{"formula": "TiFe6Ge6", "sg": "P6/mmm", "case": "(0001) surface, ending in half a plane of Ge over Ge", "xc": "DFT-r2SCAN", "outward relaxation of surface Ge atoms relative to the slab center [Å]": 0.10}
{"formula": "(100)-oriented LaAsS₃ surface", "sg": "Pna2₁", "case": "outermost layer S (out of AsS), subsurface As (out of AsS), La, S, S, S, S, La, AsS, AsS and La", "xc": "DFT-r2SCAN", "isotropic part of the surface stress tensor (positive for tension) [N/m]": 0.7}